Computed values

* ordered Hf$_{3}$Te$_{0.5}$Se$_{1.5}$ [Amm2], +1.5% (001) biaxial strain: r2SCAN+D3(BJ) longest Te–neighbour distance in the first coordination sphere 3.076 Å, strain along the (001) plane normal -1.339 %
* Ga2Se3S2 [Cm]: MACE-MPA-0+D3(BJ) (machine-learned potential) highest Gamma-point phonon wavenumber of the calculated cell 315.9 cm-1
* cubic cadmium selenide [F$\bar{4}$3m], uniaxial [110] strain of -3%: SevenNet-l3i5 (machine-learned potential) (remark: without LO-TO splitting) ω$_{max}$(Γ) 166 cm-1 [expt.: unstrained CdSe (zincblende, F-43m): zone-centre TO phonon = 169 cm⁻¹ (300 K)]
* ZrPtS$_{3}$Te [P3m1]: PBEsol (remark: doubtful: it includes the strain energy of another functional's geometry) formation energy per atom -0.87 eV/atom